* single O vacancy near where noncrystalline Al2O3 meets the (001) face of SnO, 2.6 Å into the amorphous Al2O3 from interface 2, at a site bonded to 3 Al: TASK (remark: one site in one model; a metastable level in HSE06; a lower structure may be missing; the same calculation in HSE06 missed its lab check) (+2/+1) charge transition level above the VBM of SnO 0.12 eV